[ωB97X-D3(BJ)] gaseous MoH2F4⁺, doublet, rearranged, cation of: tetrafluorodihydridomolybdenum: shortest Mo–H interatomic distance = 1.647 Å, shortest Mo–F interatomic distance = 1.765 Å